## Ti2PbBi (space group C2)
DFT (r2SCAN) results
net magnetic moment: 0.00 μB/atom

## (101) Ba2MgS3 surface (space group Pnma)
r2SCAN+rVV10 results
surface energy: 0.70 J/m2

## IrPd12Pt12Cu7 (space group P4/mmm)
DFT (r2SCAN) results
density: 15.39 g/cm³
energy above competing phases: 22 meV/atom
states at Fermi level: 0.98 per eV per atom

## Ti4Al2Po (space group P4/nmm)
DFT (r2SCAN) results
bulk modulus: 90 GPa